Simulation summary

r2SCAN-L predicts that Mn4Al [I4/m, tetragonal] (remark: doubtful: it includes the strain energy of another functional's geometry) has a formation energy of -0.04 eV per atom. SevenNet-l3i5 (machine-learned potential) gives Mg3LaSc2 [P4/mmm, tetragonal] (remark: doubtful: it relaxed to a cell whose proportions differ from the given one's by over 8%) a formation energy of -0.07 eV per atom.